Simulation summary

compound	system	theory	remark	result
clean Mo(110)	S atom (bonded to H and C, and to 2 Mo of the surface) of intact adsorbed EtSH, coverage 0.89 per nm²	PBEsol ΔSCF on r2SCAN+rVV10 geometries	not checked against measurements; at best metastable, as a reacted form is lower	core-level S 2p3/2 binding-energy shift (relative to S bonded to H and C in gaseous EtSH, after adding the adsorbate-free surface's work function) -0.48 eV
clean Ru(0001)	S atom (in C2H5S; bonded to C, and to 3 Ru of the surface) of the adsorbed product of the step EtSH → SEt* + H* (EtSH dissociates at a bond to H), coverage 0.99 per nm²	PBEsol ΔSCF on r2SCAN+rVV10 geometries	not checked against measurements; the product may have lower forms	core-level S 2p3/2 binding-energy shift (relative to S bonded to H and C in gaseous EtSH, after adding the adsorbate-free surface's work function) -1.14 eV
pristine NiAl(110)	S atom (bonded to 2 C, and to Ni of the surface) of intact adsorbed thiophene, coverage 1.08 per nm²	RPBE ΔSCF on r2SCAN+rVV10 geometries	not checked against measurements	core-level S 2p3/2 binding-energy shift (relative to S bonded to 2 C in gaseous thiophene, after adding the adsorbate-free surface's work function) -1.98 eV
Ir(111), with a quarter layer of O in fcc hollows (2×2)	S atom (bonded to H and C, and to Ir of the surface) of intact adsorbed MeSH, coverage 0.98 per nm²	PBEsol ΔSCF on r2SCAN+rVV10 geometries	not checked against measurements	core-level S 2p3/2 binding-energy shift (relative to S bonded to H and C in gaseous MeSH, after adding the adsorbate-free surface's work function) -0.16 eV
amorphous SiO2 with 4.1 OH per nm²	S atom (in a molecule with no bond to the surface; bonded to H and C; accepting an H bond from O) of intact adsorbed EtSH, coverage 0.69 per nm²	PBEsol ΔSCF on r2SCAN+rVV10 geometries	not checked against measurements; one small patch, and a learned potential made the glass; the surface is metastable, as it has a lower form	S 2p3/2 binding energy shift vs. S bound to H and C in gaseous EtSH -0.13 eV
hydroxylated monoclinic HfO2(-111), with 2.3 terminal OH and 2.3 bridging OH per nm²	S atom (bonded to H and C, and to Hf of the surface; donating an H bond to O) of intact adsorbed PhSH, coverage 0.76 per nm²	HSE06 ΔSCF on r2SCAN+rVV10 geometries	not checked against measurements	core-level S 2p3/2 binding-energy shift (relative to S bonded to H and C in gaseous PhSH) -1.03 eV
clean Co(0001)	S atom (in F4S; bonded to 4 F) of reacted SF6 (split into F4S (on Co) and 2 × F (on Co)), coverage 1.19 per nm²	PBEsol ΔSCF on r2SCAN+rVV10 geometries	not checked against measurements; other products may be lower	ΔE<sub>B</sub>(S 2p3/2) relative to S bound to 6 F in SF<sub>6</sub>(g), with the adsorbate-free work function φ added to the Fermi-referenced E<sub>B</sub> -6.48 eV
pristine RuAl(110)	S atom (in C2H5S; bonded to C, and to 2 Ru of the surface) of reacted EtSH (split into C2H5S (on Ru) and H (on Ru)), coverage 1.00 per nm²	PBEsol ΔSCF on r2SCAN+rVV10 geometries	not checked against measurements; other products may be lower	core-level S 2p3/2 binding-energy shift (relative to S bonded to H and C in gaseous EtSH, after adding the adsorbate-free surface's work function) -2.06 eV
hydroxylated monoclinic ZrO2(-111), with 4.5 bridging OH per nm²	S atom (in CH3S; bonded to C, and to Zr of the surface; accepting an H bond from O) of reacted MeSH (split into CH3S (on Zr) and H (on O)), coverage 0.75 per nm²	PBEsol ΔSCF on r2SCAN+rVV10 geometries	not checked against measurements; other products may be lower	core-level S 2p3/2 binding-energy shift (relative to S bonded to H and C in gaseous MeSH) -3.36 eV
clean Rh(111)	S atom (bonded to 3 Rh of the surface) of reacted H2S (split into S (on Rh) and 2 × H (on Rh)), coverage 1.01 per nm²	PBEsol ΔSCF on r2SCAN+rVV10 geometries	not checked against measurements; other products may be lower	ΔE<sub>B</sub>(S 2p3/2) relative to S bound to 2 H in H<sub>2</sub>S(g), with the adsorbate-free work function φ added to the Fermi-referenced E<sub>B</sub> -3.06 eV